DFT results

SiI4 on the silicon-terminated (021) surface of C49-phase TiSi2 (lattice parameters a < c < b) by rev-vdW-DF2 (remark: some starts fell apart, so it may be short-lived) -> longest I-Si bond length within the adsorbate 2.48 Å